Relaxed structures from a DFT study of Co on Si's site at the Lomer edge dislocation in Si (Fd-3m)

They can include metastable forms and reference structures, such as a clean host or a free molecule. Learned potentials proposed many of the starting structures, and made any amorphous part.

The defect in the dipole's cell (CoSi559, net moment 1 μB), relaxed in r2SCAN:
560
Lattice="19.118 -19.3038 -1.9265 19.1181 19.3038 1.9234 0 0 15.3992" pbc="T T T"
Si 19.196 -17.249 -0.002
Si 21.214 -15.866 -0.003
Si 17.388 -15.842 -0.002
Si 15.893 -11.678 0
Si 19.625 -11.74 -0.003
Si 23.467 -11.732 -0.003
Si 12.111 -11.576 -0.015
Si 25.448 -10.367 -0.003
Si 10.194 -10.295 -0.003
Si 14.038 -10.308 -0.01
Si 17.782 -10.317 -0.001
Si 21.549 -10.345 -0.003
Si 8.274 -6.475 -0.002
Si 12.114 -6.474 -0.003
Si 15.823 -6.312 -0.004
Si 19.53 -6.193 -0.003
Si 23.398 -6.161 -0.003
Si 27.351 -6.029 -0.003
Si 31.273 -6.029 -0.003
Si 10.193 -5.239 -0.002
Si 6.491 -5.024 -0.002
Si 13.896 -5.024 -0.002
Si 17.576 -4.817 -0.003
Si 21.394 -4.804 -0.003
Si 25.29 -4.732 -0.004
Si 33.335 -4.733 -0.004
Si 29.312 -4.562 -0.004
Si 9.002 -1.244 -0.001
Si 11.385 -1.244 -0.001
Si 5.408 -0.765 -0.001
Si 14.978 -0.764 -0.002
Si 1.536 -0.708 -0.001
Si 18.852 -0.708 -0.003
Si 22.728 -0.661 -0.004
Si 35.897 -0.66 -0.005
Si 26.671 -0.515 -0.01
Si 31.953 -0.514 -0.01
Si 18.849 -18.593 1.923
Si 17.579 -14.485 1.923
Si 21.394 -14.495 1.922
Si 19.531 -13.106 1.923
Si 23.395 -13.134 1.922
Si 15.827 -12.991 1.924
Si 10.194 -9.014 1.923
Si 14.043 -9.017 1.916
Si 17.782 -8.982 1.923
Si 21.551 -8.953 1.921
Si 25.449 -8.931 1.922
Si 29.312 -8.923 1.922
Si 8.263 -7.749 1.923
Si 12.124 -7.748 1.923
Si 15.888 -7.628 1.919
Si 19.626 -7.56 1.923
Si 23.469 -7.566 1.921
Si 27.376 -7.479 1.921
Si 10.193 -3.994 1.924
Si 6.583 -3.723 1.924
Si 13.805 -3.722 1.923
Si 17.387 -3.461 1.922
Si 21.217 -3.432 1.921
Si 25.167 -3.33 1.917
Si 33.457 -3.331 1.917
Si 29.313 -3.1 1.921
Si 8.505 -2.478 1.923
Si 11.882 -2.479 1.924
Si 4.986 -2.099 1.924
Si 15.401 -2.098 1.923
Si 19.197 -2.053 1.923
Si 23.058 -2.015 1.921
Si 35.566 -2.015 1.92
Si 27.063 -1.878 1.916
Si 31.561 -1.878 1.916
Si 7.938 1.896 1.924
Si 12.449 1.895 1.924
Si 3.936 2.022 1.924
Si 16.451 2.022 1.923
Si 20.31 2.055 1.923
Si 24.106 2.1 1.925
Si 34.519 2.101 1.923
Si 27.62 2.476 1.931
Si 31.005 2.476 1.931
Si 10.193 3.111 1.924
Si 6.043 3.344 1.924
Si 14.344 3.343 1.924
Si 18.292 3.438 1.923
Si 22.119 3.461 1.924
Si 25.7 3.724 1.924
Si 32.924 3.725 1.923
Si 8.257 7.486 1.923
Si 12.131 7.485 1.924
Si 16.038 7.571 1.923
Si 19.882 7.563 1.922
Si 23.613 7.626 1.924
Si 27.396 7.728 1.908
Si 10.194 8.93 1.923
Si 14.058 8.937 1.923
Si 17.957 8.957 1.923
Si 21.724 8.987 1.924
Si 25.468 8.995 1.914
Si 23.682 12.991 1.92
Si 16.109 13.142 1.923
Si 19.975 13.11 1.923
Si 18.111 14.5 1.923
Si 21.929 14.486 1.922
Si 29.312 3.983 1.995
Si 19.199 -17.249 3.848
Si 21.215 -15.866 3.847
Si 17.39 -15.841 3.848
Si 15.895 -11.678 3.849
Si 19.628 -11.738 3.848
Si 23.469 -11.731 3.847
Si 12.13 -11.55 3.849
Si 25.449 -10.366 3.847
Si 10.194 -10.292 3.849
Si 14.052 -10.289 3.849
Si 17.784 -10.317 3.848
Si 21.551 -10.343 3.847
Si 8.273 -6.475 3.849
Si 12.114 -6.474 3.848
Si 15.82 -6.317 3.848
Si 19.53 -6.192 3.847
Si 23.397 -6.161 3.845
Si 27.351 -6.03 3.846
Si 31.274 -6.03 3.846
Si 10.193 -5.24 3.849
Si 6.491 -5.024 3.849
Si 13.896 -5.024 3.848
Si 17.574 -4.82 3.847
Si 21.394 -4.803 3.846
Si 25.29 -4.732 3.843
Si 33.335 -4.733 3.843
Si 29.312 -4.566 3.845
Si 9.002 -1.245 3.849
Si 11.384 -1.245 3.849
Si 5.41 -0.766 3.849
Si 14.976 -0.765 3.848
Si 1.54 -0.71 3.849
Si 18.848 -0.71 3.848
Si 22.722 -0.666 3.848
Si 35.903 -0.665 3.847
Si 26.662 -0.546 3.849
Si 31.963 -0.546 3.849
Si 7.545 0.544 3.849
Si 12.841 0.545 3.849
Si 3.603 0.668 3.849
Si 16.784 0.668 3.848
Si 20.657 0.711 3.848
Si 24.529 0.767 3.849
Si 34.096 0.768 3.847
Si 10.194 4.574 3.849
Si 6.169 4.742 3.849
Si 14.218 4.741 3.849
Si 18.112 4.809 3.848
Si 21.928 4.818 3.848
Si 25.606 5.025 3.848
Si 33.018 5.025 3.848
Si 8.231 6.037 3.849
Si 12.156 6.037 3.849
Si 16.11 6.169 3.849
Si 19.976 6.197 3.849
Si 23.679 6.312 3.848
Si 27.388 6.476 3.848
Si 31.237 6.476 3.848
Si 17.955 10.349 3.848
Si 21.723 10.322 3.848
Si 25.462 10.286 3.84
Si 14.057 10.373 3.848
Si 16.037 11.737 3.848
Si 19.879 11.743 3.848
Si 23.618 11.676 3.843
Si 12.13 11.825 3.848
Si 22.117 15.842 3.848
Si 18.288 15.872 3.847
Si 20.308 17.251 3.847
Si 28.12 1.24 3.85
Si 30.505 1.24 3.851
Si 29.313 5.254 3.884
Si 18.849 -18.593 5.773
Si 17.579 -14.485 5.773
Si 21.394 -14.495 5.773
Si 19.531 -13.106 5.773
Si 23.395 -13.134 5.772
Si 15.827 -12.991 5.773
Si 10.194 -9.014 5.775
Si 14.043 -9.017 5.781
Si 17.783 -8.981 5.773
Si 21.552 -8.951 5.773
Si 25.449 -8.93 5.772
Si 29.312 -8.922 5.772
Si 8.263 -7.748 5.775
Si 12.124 -7.748 5.775
Si 15.888 -7.627 5.778
Si 19.627 -7.558 5.773
Si 23.471 -7.563 5.772
Si 27.376 -7.478 5.772
Si 10.193 -3.994 5.774
Si 6.583 -3.723 5.774
Si 13.804 -3.723 5.774
Si 17.386 -3.462 5.773
Si 21.215 -3.435 5.773
Si 25.161 -3.341 5.772
Si 33.464 -3.342 5.772
Si 29.313 -3.109 5.772
Si 8.505 -2.479 5.774
Si 11.882 -2.479 5.774
Si 4.986 -2.1 5.774
Si 15.4 -2.099 5.773
Si 19.195 -2.055 5.773
Si 23.055 -2.019 5.773
Si 35.569 -2.019 5.772
Si 27.057 -1.897 5.772
Si 31.568 -1.897 5.772
Si 7.938 1.895 5.774
Si 12.448 1.895 5.774
Si 3.938 2.022 5.774
Si 16.45 2.022 5.773
Si 20.308 2.055 5.773
Si 24.104 2.1 5.773
Si 34.521 2.101 5.771
Si 27.619 2.476 5.772
Si 31.005 2.476 5.773
Si 10.193 3.112 5.774
Si 6.043 3.344 5.774
Si 14.343 3.343 5.774
Si 18.29 3.438 5.773
Si 22.117 3.461 5.773
Si 25.7 3.724 5.772
Si 32.924 3.724 5.772
Si 29.312 3.983 5.772
Si 8.257 7.486 5.774
Si 12.13 7.486 5.774
Si 16.037 7.572 5.774
Si 19.878 7.565 5.774
Si 23.611 7.625 5.773
Si 27.376 7.753 5.772
Si 10.194 8.93 5.774
Si 14.057 8.938 5.774
Si 17.954 8.959 5.774
Si 21.722 8.987 5.773
Si 25.453 9.014 5.773
Si 23.685 12.987 5.772
Si 16.109 13.142 5.771
Si 19.975 13.111 5.773
Si 18.111 14.501 5.772
Si 21.931 14.483 5.772
Si 19.196 -17.249 7.698
Si 21.214 -15.866 7.698
Si 17.388 -15.842 7.697
Si 15.893 -11.677 7.697
Si 19.625 -11.739 7.698
Si 23.468 -11.731 7.698
Si 12.111 -11.576 7.713
Si 25.448 -10.366 7.697
Si 10.194 -10.295 7.701
Si 14.038 -10.307 7.707
Si 17.782 -10.316 7.697
Si 21.55 -10.344 7.697
Si 8.273 -6.474 7.701
Si 12.114 -6.474 7.7
Si 15.823 -6.312 7.701
Si 19.53 -6.192 7.698
Si 23.398 -6.161 7.699
Si 27.351 -6.03 7.698
Si 31.274 -6.03 7.698
Si 10.193 -5.239 7.699
Si 6.491 -5.024 7.7
Si 13.896 -5.024 7.699
Si 17.576 -4.817 7.699
Si 21.395 -4.803 7.699
Si 25.29 -4.732 7.701
Si 33.334 -4.733 7.701
Si 29.312 -4.566 7.7
Si 9.002 -1.245 7.698
Si 11.384 -1.245 7.699
Si 5.41 -0.766 7.699
Si 14.976 -0.765 7.698
Si 1.54 -0.71 7.699
Si 18.848 -0.71 7.698
Si 22.722 -0.666 7.697
Si 35.903 -0.665 7.696
Si 26.662 -0.546 7.695
Si 31.963 -0.546 7.695
Si 7.545 0.545 7.699
Si 12.841 0.545 7.698
Si 3.603 0.668 7.699
Si 16.784 0.669 7.698
Si 20.657 0.711 7.697
Si 24.53 0.767 7.697
Si 34.096 0.768 7.696
Si 28.12 1.24 7.694
Si 30.505 1.24 7.694
Si 10.194 4.574 7.699
Si 6.169 4.742 7.699
Si 14.218 4.741 7.699
Si 18.112 4.809 7.699
Si 21.928 4.818 7.698
Si 25.606 5.025 7.697
Si 33.018 5.025 7.696
Si 29.312 5.254 7.661
Si 8.231 6.038 7.699
Si 12.156 6.037 7.699
Si 16.11 6.169 7.699
Si 19.976 6.197 7.698
Si 23.679 6.312 7.697
Si 27.388 6.476 7.697
Si 31.237 6.476 7.696
Si 21.723 10.323 7.698
Si 25.462 10.287 7.705
Si 14.057 10.374 7.699
Si 17.954 10.351 7.699
Si 16.036 11.74 7.699
Si 19.878 11.745 7.698
Si 23.617 11.677 7.701
Si 12.13 11.826 7.699
Si 22.119 15.841 7.698
Si 18.291 15.869 7.698
Si 20.31 17.249 7.697
Si 29.313 3.983 9.55
Si 18.842 -18.591 9.623
Si 17.573 -14.486 9.623
Si 21.391 -14.496 9.623
Si 19.527 -13.108 9.623
Si 23.393 -13.135 9.623
Si 15.827 -12.988 9.62
Si 10.194 -9.017 9.627
Si 14.044 -9.019 9.628
Si 17.782 -8.983 9.623
Si 21.551 -8.953 9.623
Si 25.449 -8.93 9.623
Si 29.312 -8.923 9.622
Si 8.263 -7.75 9.625
Si 12.124 -7.75 9.625
Si 15.888 -7.628 9.625
Si 19.626 -7.56 9.623
Si 23.469 -7.566 9.623
Si 27.376 -7.478 9.623
Si 10.193 -3.992 9.624
Si 6.583 -3.722 9.624
Si 13.805 -3.722 9.624
Si 17.389 -3.459 9.624
Si 21.218 -3.432 9.624
Si 25.168 -3.33 9.627
Si 33.457 -3.33 9.627
Si 29.313 -3.1 9.624
Si 8.505 -2.477 9.624
Si 11.882 -2.478 9.624
Si 4.985 -2.099 9.625
Si 15.401 -2.098 9.623
Si 19.198 -2.052 9.624
Si 23.058 -2.015 9.625
Si 35.566 -2.014 9.624
Si 27.063 -1.877 9.629
Si 31.561 -1.877 9.629
Si 7.938 1.896 9.624
Si 12.449 1.895 9.624
Si 3.936 2.022 9.624
Si 16.451 2.022 9.623
Si 20.31 2.055 9.623
Si 24.106 2.1 9.621
Si 34.519 2.101 9.62
Si 27.62 2.477 9.613
Si 31.005 2.476 9.614
Si 10.193 3.112 9.624
Si 6.043 3.344 9.624
Si 14.344 3.343 9.624
Si 18.292 3.438 9.624
Si 22.119 3.461 9.623
Si 25.7 3.725 9.621
Si 32.924 3.725 9.621
Si 8.257 7.486 9.624
Si 12.131 7.486 9.624
Si 16.038 7.572 9.624
Si 19.881 7.564 9.624
Si 23.613 7.626 9.621
Si 27.395 7.729 9.636
Si 10.194 8.93 9.624
Si 14.057 8.937 9.624
Si 17.956 8.958 9.624
Si 21.724 8.987 9.622
Si 25.468 8.996 9.63
Si 23.682 12.991 9.625
Si 16.109 13.142 9.626
Si 19.975 13.111 9.624
Si 18.111 14.501 9.625
Si 21.929 14.486 9.624
Si 19.164 -17.243 11.548
Si 21.196 -15.866 11.547
Si 17.343 -15.838 11.547
Si 15.891 -11.68 11.548
Si 19.625 -11.739 11.547
Si 23.468 -11.731 11.547
Si 12.112 -11.584 11.548
Si 25.448 -10.366 11.547
Si 14.034 -10.311 11.548
Si 17.78 -10.318 11.548
Si 21.549 -10.345 11.547
Si 8.273 -6.474 11.549
Si 12.114 -6.473 11.548
Si 15.823 -6.313 11.548
Si 19.53 -6.193 11.547
Si 23.398 -6.161 11.547
Si 27.351 -6.028 11.547
Si 31.273 -6.029 11.547
Si 10.193 -5.239 11.549
Si 6.491 -5.024 11.549
Si 13.897 -5.024 11.548
Si 17.576 -4.817 11.548
Si 21.394 -4.804 11.547
Si 25.29 -4.732 11.548
Si 33.335 -4.733 11.549
Si 29.312 -4.562 11.548
Si 9.002 -1.243 11.548
Si 11.385 -1.244 11.549
Si 5.408 -0.765 11.55
Si 14.978 -0.764 11.548
Si 18.852 -0.707 11.549
Si 22.728 -0.661 11.55
Si 35.897 -0.66 11.549
Si 7.544 0.545 11.549
Si 12.843 0.545 11.548
Si 3.6 0.669 11.549
Si 16.787 0.669 11.548
Si 20.664 0.712 11.548
Si 24.538 0.771 11.547
Si 34.087 0.772 11.545
Si 10.194 4.574 11.548
Si 6.168 4.742 11.549
Si 14.22 4.741 11.549
Si 18.115 4.808 11.549
Si 21.933 4.817 11.549
Si 25.604 5.031 11.543
Si 33.021 5.031 11.542
Si 29.312 5.121 11.512
Si 8.231 6.037 11.549
Si 12.156 6.037 11.549
Si 16.112 6.168 11.549
Si 19.979 6.195 11.549
Si 23.679 6.315 11.545
Si 17.955 10.349 11.549
Si 21.724 10.321 11.548
Si 14.057 10.373 11.549
Si 16.037 11.737 11.55
Si 19.879 11.743 11.549
Si 23.618 11.675 11.549
Si 12.13 11.825 11.55
Si 22.116 15.844 11.549
Si 18.288 15.872 11.55
Si 20.307 17.252 11.549
Si 1.535 -0.707 11.551
Si 26.672 -0.515 11.555
Si 31.954 -0.514 11.555
Si 28.127 1.286 11.558
Si 30.497 1.286 11.56
Si 27.421 6.429 11.559
Si 31.204 6.429 11.56
Si 25.462 10.284 11.552
Si 18.842 -18.592 13.473
Si 17.573 -14.486 13.471
Si 21.391 -14.496 13.471
Si 19.527 -13.108 13.471
Si 23.393 -13.135 13.471
Si 15.827 -12.988 13.476
Si 10.194 -9.017 13.47
Si 14.044 -9.019 13.469
Si 17.782 -8.983 13.472
Si 21.551 -8.953 13.472
Si 25.449 -8.93 13.472
Si 29.312 -8.923 13.472
Si 8.263 -7.75 13.472
Si 12.124 -7.75 13.472
Si 15.888 -7.628 13.472
Si 19.626 -7.56 13.472
Si 23.469 -7.565 13.472
Si 27.376 -7.478 13.472
Si 10.193 -3.993 13.473
Si 6.583 -3.722 13.473
Si 13.804 -3.722 13.473
Si 17.388 -3.46 13.472
Si 21.217 -3.433 13.472
Si 25.167 -3.331 13.472
Si 33.458 -3.332 13.472
Si 29.313 -3.097 13.472
Si 8.505 -2.477 13.473
Si 11.882 -2.478 13.474
Si 4.985 -2.099 13.474
Si 15.401 -2.098 13.472
Si 19.198 -2.053 13.472
Si 23.057 -2.017 13.472
Si 35.566 -2.016 13.471
Si 27.059 -1.877 13.472
Si 31.565 -1.877 13.472
Si 7.934 1.896 13.473
Si 12.453 1.896 13.473
Si 3.924 2.023 13.474
Si 16.464 2.024 13.473
Si 20.342 2.06 13.473
Si 24.178 2.112 13.472
Si 34.447 2.113 13.471
Si 27.793 2.621 13.471
Si 30.83 2.623 13.472
Si 10.193 3.112 13.473
Si 6.036 3.344 13.473
Si 14.35 3.343 13.473
Si 18.31 3.438 13.473
Si 22.164 3.464 13.473
Si 25.78 3.754 13.472
Si 32.845 3.754 13.472
Co 29.311 4.157 13.472
Si 8.257 7.486 13.473
Si 12.131 7.486 13.474
Si 16.038 7.572 13.473
Si 19.881 7.564 13.473
Si 23.614 7.623 13.472
Si 27.395 7.719 13.472
Si 10.194 8.93 13.474
Si 14.058 8.937 13.474
Si 17.956 8.958 13.474
Si 21.726 8.985 13.473
Si 25.471 8.992 13.472
Si 29.312 9.001 13.472
Si 23.683 12.991 13.472
Si 16.109 13.142 13.474
Si 19.975 13.111 13.473
Si 18.111 14.5 13.473
Si 21.929 14.485 13.473
Si 7.544 0.545 15.398
Si 12.842 0.545 15.398
Si 3.6 0.668 15.399
Si 16.787 0.669 15.398
Si 20.663 0.712 15.398
Si 24.538 0.771 15.398
Si 34.087 0.772 15.397
Si 28.127 1.286 15.385
Si 30.497 1.286 15.385
Si 10.194 4.574 15.398
Si 6.168 4.742 15.398
Si 14.22 4.741 15.398
Si 18.115 4.808 15.397
Si 21.934 4.816 15.397
Si 25.604 5.03 15.401
Si 33.021 5.031 15.401
Si 29.313 5.12 15.432
Si 8.231 6.037 15.398
Si 12.156 6.037 15.398
Si 16.112 6.168 15.398
Si 19.98 6.195 15.397
Si 23.679 6.315 15.4
Si 27.421 6.428 15.384
Si 31.204 6.429 15.383
Si 17.955 10.349 15.398
Si 21.724 10.321 15.397
Si 25.462 10.284 15.393
Si 14.057 10.373 15.398
Si 16.037 11.738 15.398
Si 19.879 11.743 15.398
Si 23.618 11.675 15.396
Si 12.13 11.826 15.398
Si 22.117 15.843 15.397
Si 18.289 15.871 15.398
Si 20.307 17.251 15.397
